| Formula | Symmetry | System | Theory | Remark | Result |
|---|---|---|---|---|---|
| otherwise Cl-terminated Si(001)-2×1 | - | band of the Si-Se stretch of SeH bonded to Si (mixed with the motion of the slab's own bonds; one mode per cell) at the reacting site after the step H2Se(g) → SeH* + H* (at the two atoms of one dimer (bare Si and bare Si)), slab model with a cell area of 2.4 nm² | rev-vdW-DF2 | not checked against measurements; the product may have lower forms | out-of-plane IR intensity per cell 4.7 km/mol |
| gas-phase reaction TaF5(CO) → TaF5 + CO | - | - | a collision-limit estimate on ωB97M-V//PBE0-D3(BJ) | not checked against measurements; at the collision or kT/h limit | log10 of an upper bound on the high-pressure rate constant in s⁻¹ at 200 °C 13.0 |
| non-crystalline In–Ga–Zn oxide with [In]:[Ga]:[Zn] = 2:1:3 | - | In atom (neighbours O at 2.08, 2.10, 2.14, 2.19 and 2.20 Å; nearest metal In at 3.13 Å; 2.27 Å from the defect) at an O vacancy (charge +1; the missing O was bonded to 2 In and 1 Zn; nearest metals In at 2.1 Å, In at 2.3 Å, Zn at 2.3 Å, In at 3.0 Å and In at 3.2 Å) | r²SCAN | not checked against measurements; a learned potential made the glass; this method's Ga and In couplings were 30 to 70% too small in two measured radicals; the isotropic part lacks core polarization; this form is never the stable one in HSE06 | isotropic hyperfine constant A_iso of ¹¹⁵In 62.5 MHz; A_min(¹¹⁵In) (hyperfine principal value of smallest magnitude) 54.2 MHz; ¹¹⁵In hyperfine interaction along the principal axis of second-strongest coupling 55.8 MHz; ¹¹⁵In HFCC (largest-magnitude principal component) 77.5 MHz |
| h-BN-like AlN with 50% Ga substitution on the cation sublattice, layers constrained to be planar | - | no applied stress, one SQS realization with cell contents Al24Ga24N48 | GGA-PBEsol | not checked against measurements | energy referenced to the wurtzite polymorph 364.3 meV per formula unit |
| Ba2N | R-3m, rhombohedral | r2SCAN lattice parameters and atomic positions | HSE06 + Boltzmann transport with a constant mean free path | the same calculation in r2SCAN missed its lab check; without dispersion, so weakly bound layers or chains may lie too far apart; so anisotropic that a polycrystal's value can lie far from the mean; numerically unsure, as it hardly conducts in one direction | apparent carrier concentration from the magnitude of the mean Hall coefficient at 295 K 1.17 ×10²² cm⁻³ |
| InGaZnO4 | P2/m | Fe migration by the interstitial mechanism, with its cations ordered, path: the lowest for long-range travel along one line, charge +2 | HSE | a rival form or path lies close; the supercell may bias an open shell's anisotropy; not checked against measurements | ∂Em/∂ε_biax in the (001) plane, tensile strain positive 16 meV/%; strain derivative of the migration barrier for uniaxial stress along [100] (tensile strain positive) -21 meV/% |
| free pair of neutral yttrium and cesium atoms | - | lowest electronic state found, relative to the separated-atom limit | scalar-relativistic ωB97M-V | not checked against measurements | pair potential V(r) at r = 0.8 Å 633.5 eV; pair potential V(r) at r = 0.9 Å 410.8 eV; pair potential V(r) at r = 1 Å 278.5 eV; pair potential V(r) at r = 1.1 Å 193.2 eV; pair potential V(r) at r = 1.2 Å 135.6 eV; pair potential V(r) at r = 1.3 Å 96.59 eV |
| amorphous In-Ga-Zn oxide (In:Ga:Zn = 1:3:2) | - | O atom (bonded to 2 Ga and 1 Zn; 3.58 Å from the defect) at an O vacancy holding one H (charge -1; as H on metal; the missing O was bonded to 2 In and 1 Ga; nearest metals In at 1.4 Å, In at 1.8 Å, Ga at 2.3 Å, Zn at 3.4 Å and Zn at 3.4 Å) | LAK on r²SCAN geometries | such values missed their lab check; a learned potential made the glass; metals trap two of the electrons, and in HSE06 such forms are almost never as stable as charge +1 | ¹⁷O quadrupole coupling C_Q (eQV_zz/h) 5.24 MHz |
| single F atom adsorbed on a free-standing buckled antimonene monolayer | - | - | r²SCAN+rVV10 with spin–orbit coupling | such values missed their lab check | (+1/0) defect level above the top of the valence band -0.31 eV; (+1/0) defect level below the bottom of the conduction band 1.54 eV; vacuum-aligned ε(+1/0) -5.11 eV; (0/-1) defect level above the top of the valence band 0.52 eV; (0/-1) defect level below the bottom of the conduction band 0.71 eV; vacuum-aligned ε(0/-1) -4.28 eV |
| In-Zn-O in the amorphous phase (In:Zn at. ratio 1:5) | - | Zn atom (bonded to 4 O; to 5 O without the defect; 2.41 Å from the defect) at an O vacancy (charge +2; the missing O was bonded to 4 Zn; nearest metals Zn at 2.0 Å, Zn at 2.4 Å, Zn at 2.4 Å, Zn at 2.5 Å and Zn at 3.2 Å) | r²SCAN | not checked against measurements; a learned potential made the glass; includes a lasting rearrangement of the glass; without the cell's charged background, about 0.2 eV higher per unit of positive charge; with the core hole its sign may differ | initial-state Zn 1s core-level shift (CLS) from the mean Zn binding energy in the defect-free film 0.20 eV; Zn 1s binding energy shift in the initial-state approximation, relative to the same atom without the defect 0.65 eV |
| N vacancy near the interface of SiO2 on the polar faces of GaN | - | 3.9 Å deep in GaN from interface 1, the Ga-polar (0001) face of GaN in contact with SiO2, 4-fold Ga coordinated | HSE | one site in one model | total spin magnetisation in charge state +1 0.00 Bohr magnetons; closest Ga–Ga distance across the vacancy at charge +1 3.13 angstrom |
| the reaction SiCH3* → CH3* + Si* on Mo(110) | - | - | harmonic transition-state theory on rev-vdW-DF2 | this method missed its lab check on barriers | log10 k_fwd (s⁻¹) at 200 °C 0.0; log10 k_fwd (s⁻¹) at 300 °C 2.1; log10 k_fwd (s⁻¹) at 400 °C 3.6; base-10 logarithm of the per-site reverse rate constant in s⁻¹ at 300 °C and unit coverages 2.5 |
| hydrogen interstitial (H_i) in amorphous Ga-Zn oxide with Ga:Zn = 1:5 | - | simulation cell of 150 atoms, sample ID 2 | HSE | a learned potential made the glass; not checked against measurements; the RPA puts such levels lower in energy | E_CBM − ε(+1/-1) for the lowest-energy site at each q (hydride only at q = -1) -0.35 eV; trap depth below EC of the (+1/-1) level, with the energetically preferred site taken for each charge -0.35 eV |
| gaseous [RhCl(PF3)2]2 | - | - | PBE0-D3(BJ) | - | permanent electric dipole moment 0.01 D; HOMO level -7.36 eV; computed HOMO-LUMO energy gap 4.80 eV; zero point energy 126.1 kJ mol⁻¹; standard entropy S° at 298 K 727 J/(mol K); calculated harmonic wavenumber of the strongest IR absorption band 931 1/cm |
| rutile GeO2 | - | yttrium substitutional on germanium, lowest formation energy configuration for each q | HSE | the supercell may bias an open shell's anisotropy; not checked against measurements | P_min (q = 0), lowest principal value of the elastic dipole tensor Pij (P > 0 for expansion) 19.8 eV; median of the three elastic dipole tensor eigenvalues for the defect with charge 0 (positive when the crystal tends to expand) 27.7 eV; largest principal value of the elastic dipole tensor in charge state 0 (positive for lattice expansion) 35.2 eV |
| the gas-phase reaction Ga(MeCp)3 → Ga(MeCp)2 + MeCp | - | - | a collision-limit estimate on ωB97M(2)//PBE0-D3(BJ) | not checked against measurements | log10 of an upper bound on the high-pressure rate constant in s⁻¹ at 200 °C -6.8; log10 of an upper bound on the high-pressure rate constant in s⁻¹ at 300 °C -1.9; log10 of an upper bound on the high-pressure rate constant in s⁻¹ at 400 °C 1.6 |
| Si3Ge (P-4m2) with B on 3.12% of the Ge sites (3.8×10²⁰ cm⁻³) | - | ordered alloy, periodic array of neutral dopants, at the undoped r2SCAN lattice, no spin-orbit coupling | r²SCAN | the same calculation in HSE06 missed its lab check | computed band gap change of the undoped host at the same hole concentration in a jellium background 0.008 eV; optical effective mass for the same hole doping modelled by a uniform neutralising background instead of dopants 0.324 m0; unscreened Drude plasma frequency of the pure host with equivalent jellium-compensated hole doping 1.27 eV |
| NiCp2 adsorbed on Ni(111) | - | - | rev-vdW-DF2 | this method missed its lab check | energy of adsorption (negative = exothermic) -1.74 eV; E_form (ref. Ni(s), CH4(g), H2(g)) 11.17 eV |
| amorphous Al2O3 with 7.2 OH per nm² | - | Hf(NO3)4 adsorbed, 1.11 nm² cell | transition-state theory on ωB97M-V//r²SCAN+rVV10 | not checked against measurements; includes a surface proton's move; one patch of a glass that a learned potential made; the slab has a lower form | Ea(molecular desorption, 250 °C) in the Arrhenius rate law 2.23 eV; lg(k_des/s⁻¹), molecular desorption, T = 150 °C -6.7; lg(k_des/s⁻¹), molecular desorption, T = 250 °C -1.6; lg(k_des/s⁻¹), molecular desorption, T = 350 °C 1.8; lg(k_des/s⁻¹), molecular desorption, T = 450 °C 4.3 |
| Ge–H cleavage of GeH(GeH3)2-H by OH⁻ (germanium cluster model, aqueous) | - | 1 M etchant, +4 explicit H2O, direct reaction, no adduct formed | ωB97M-V/SMD//B3LYP-D4 | this method missed its lab check; ωB97M-V's barriers for Ge and SiGe are far above those from measured etch rates | largest free energy barrier at 25 °C measured from the reactants or any preceding minimum 119.5 kJ mol⁻¹; log10 of the Eyring rate constant per bond (s⁻¹) at 25 °C and 1 M etchant -8.1; log_10 of the per-bond second-order Eyring rate constant (M⁻¹ s⁻¹) at 25 °C in the dilute limit -8.1 |
| rutile SnO2 | - | scandium substitutional on tin, charge state -1 | r²SCAN | such values missed their lab check | average initial-state O 1s core-level shift (CLS, binding-energy scale) from pristine bulk for 4 atoms in the shell 2.1 Å from the defect center, lower in value of the shell's 2 environments -0.93 eV; initial-state ΔEB(O 1s) w.r.t. perfect crystal (avg. of 2 atoms at r = 2.1 Å from defect center, higher-valued of 2 site types at this r) -0.85 eV; ΔEB(O 1s) relative to the perfect crystal (initial state, mean of 4 atoms 3.6 Å from the defect centre) -0.33 eV |
| the aqueous equilibrium C6H5N3 ⇌ C6H4N3⁻ + H⁺ | - | ligand, in any protonation state: benzotriazole | r²SCAN-D4/SMD//B3LYP-D4 with no outer waters and a literature proton hydration energy | the same calculation in ωB97M-V/SMD missed its lab check; the method's mean absolute error on like measurements is 3.4 log units | acid dissociation exponent at 25 °C 12.5 |
| Y-doped, O-deficient tetragonal Hf0.5Zr0.5O2 (P42/nmc) with Y on 12.5% of cation sites and compensating vacancies on 3.12% of O sites | - | εxx = εyy = -2% referred to the polar phase's (111) plane, this phase's own lowest-energy orientation, one SQS realization, Hf14Zr14Y4O62 | GGA-PBEsol | the same calculation in r2SCAN+rVV10 missed its lab check; linear only in small fields; functionals disagree widely | orientationally averaged static dielectric constant, clamped cell 33.6; static permittivity normal to the film at fixed strain, with its fourfold axis at about 55° to the film's normal 42.1; lowest principal low-frequency permittivity at constant strain, electronic plus ionic 24.7; second-largest principal static permittivity at constant strain 32.6; greatest principal value of the static relative permittivity tensor at zero strain change 43.4 |
| gas-phase dissociation SiH(vinyl)⁻ → Si(vinyl) + H⁻ | - | - | ωB97M-V//ωB97X-D3(BJ) | not checked against measurements | ΔE_diss(0 K) 3.37 eV |